Simulation summary

beta-Ga2O3 (C2/m), Ca on Ga's site next to interstitial Li, charge +1, spin 1/2, on the Ga site with 6 O at a mean 2.00 Å, about C1 symmetry, nucleus: Li with 4 O at 1.74 to 2.26 Å and 3 Ga at 2.34 to 2.54 Å, part of the defect, 5.21 Å from the atom with the most spin
functional: DD-PBE0 on HSE06 geometries
⁷Li Fermi contact coupling A_iso: 0.00 MHz
⁷Li dipolar hyperfine coupling T (A∥ = a_iso + 2T): 0.19 MHz
CQ(⁷Li): -0.45 MHz
local spin population from Voronoi analysis: 0.000 electrons

rock-salt magnesium monoxide, B on the Mg site paired with Li on the Mg site (BMg–LiMg), charge -1, spin 1/2, about Cs symmetry, nucleus: Li with 6 O at 2.06 to 2.18 Å and 1 B at 2.50 Å, part of the defect, 2.5 Å from the atom with the most spin
functional: r2SCAN on HSE06 geometries
⁷Li Fermi contact coupling A_iso: 3.06 MHz
⁷Li dipolar hyperfine coupling T (A∥ = a_iso + 2T): 0.85 MHz
CQ(⁷Li): 0.02 MHz
local spin population from Voronoi analysis: 0.004 electrons